Calculated properties

## HfGe₂SiO₈ (Pm)
DFT (r2SCAN) results
ρ: 6.847 g/cm3
nearest-neighbor distance averaged over all atoms: 1.866 Å
a-axis length: 4.451 Å
length of lattice vector b: 2.916 Å
c-axis lattice parameter: 8.966 Å
angle β between the conventional lattice vectors a and c: 90.65 °

## Mn₂PBr (P-6m2)
DFT (PBE) results
remark: doubtful: it includes the strain energy of another functional's geometry
E_f: 0.1 eV atom⁻¹